DFT results

With transition-state theory on HSE06-D3(BJ)//r²SCAN+rVV10, we obtain for H2 adsorbed on a full inhibitor layer of 3-hexyne (bound by hexyne + H* → C6H11*; 2.5 per nm²) on OH-terminated amorphous HfO2 (6.7 OH nm⁻²) (1.19 nm² supercell, gas pressure 10 Pa) (remark: r2SCAN+rVV10 missed its lab check on layers' densities and losses; one patch of a glass that a learned potential made) a base-10 logarithm of the equilibrium fractional coverage of the intact adsorbate at 250 °C, without reactions of -8.6.

With transition-state theory on optB88-vdW//r²SCAN+rVV10, we obtain for MoOCl4 adsorbed on a full inhibitor layer of bis(dimethylamino)dimethylsilane (bound by SiMe2(NMe2)2 → SiC4H12N* + C2H6N*; 1.1 per nm²) on clean TiN (100) facet (1.78 nm² supercell, gas pressure 10 Pa) (remark: not checked against measurements; with estimated vibrations) a base-10 logarithm of the equilibrium fractional coverage of the intact adsorbate at 400 °C, without reactions of 0.0.

With transition-state theory on ωB97M-V//r²SCAN+rVV10, we obtain for PCl3 adsorbed on H/Si(110) (1 H on each first-layer Si) (1.25 nm² supercell, gas pressure 10 Pa) (remark: not checked against measurements) a base-10 logarithm of the equilibrium fractional coverage of the intact adsorbate at 250 °C, without reactions of -9.1.

With transition-state theory on rev-vdW-DF2//r²SCAN+rVV10, we obtain for HfCl4 adsorbed on a full inhibitor layer of acetic acid (bound by AcOH + OH* → C2H3O2* + H2O; 3.4 per nm²) on OH-terminated amorphous SiO2 (4.1 OH nm⁻²) (1.45 nm² supercell, gas pressure 10 Pa) (remark: not checked against measurements; one patch of a glass that a learned potential made; the slab has a lower form; with estimated vibrations) a base-10 logarithm of the equilibrium fractional coverage of the intact adsorbate at 250 °C, without reactions of -2.9.